H-terminated Si(001)-(2×1) except at the reaction site, reaction Si3H8(g) → Si2H5* + SiH3* (dissociative adsorption) at the two atoms of one dimer (bare Si and bare Si), surface supercell of 2.36 nm² | rev-vdW-DF2//r2SCAN+rVV10 (remark: not checked against measurements) | adsorption energy before reaction (negative if bound) -0.58 eV | reaction energy (from the separated reactants to the product) -2.60 eV
amorphous SiO₂ with a surface OH density of 4.1 nm⁻², etch step (*O)2Si(OH)2 + H2O(g) → (*O)Si(OH)3 + *OH (H2O breaking the Si-O back bond, with a neighbouring group of the surface as the proton's relay; once the site has reacted with 1 H2O), reacting Si initially has O nearest neighbors at 1.61, 1.63, 1.63 and 1.63 Å and loses its bond to the one at 1.63 Å, 1.45 nm² cell | RPBE//r2SCAN+rVV10 (remark: not checked against measurements; one patch of a glass that a learned potential made; one site of one small amorphous model; the surface is metastable, as it has a lower form) | adsorption energy before reaction (negative if bound) -0.28 eV | reaction energy (from the separated reactants to the product) -0.06 eV